DFT results

CuCoO2(OH)2 [Pm] by r2SCAN+rVV10 -> mean atomic volume 7.2 Å³/atom